Simulation summary

Crystal; System; Method; Remark; Total spin population on the La atoms [electrons]; Total spin population on the O atoms [electrons]; Total spin population on the Si atoms [electrons]; Total spin population on the Zr atoms [electrons]
zircon (ZrSiO₄); lanthanum-for-zirconium substitution, charge +1, spin 1, about C1 symmetry; PBEsol on HSE06 geometries; the defect's images may have set the spin's place; 0.01; 2.04; -0.02; -0.04